r²SCAN+U run on Mn3Cr2Si3O12 [Ia-3d, #230] finished: effective density of valence states at 300 K = 1.2e+20 per cm³, distance to the next valence band of its spin = 0.00 eV, distance to the valence top of the other spin = 1.69 eV
r²SCAN+U+rVV10 run on Tl2MnCl5 [Cm] finished: effective density of valence states at 300 K = 6.5e+19 per cm³, distance to the next valence band of its spin = 0.46 eV, distance to the valence top of the other spin = 0.58 eV